* CaTe(11-24) in No. 194: r2SCAN+rVV10 surface energy per unit area 0.66 J/m^2
* AlY3O6(21-31) in No. 148: r²SCAN surface energy per unit area 1.29 J/m^2
* K2GdBr5 in Pnma, (110) surface: r²SCAN surface energy per unit area 0.19 J/m^2
* Cd2HgF6(101) in No. 71: r2SCAN+rVV10 surface energy per unit area 0.57 J/m^2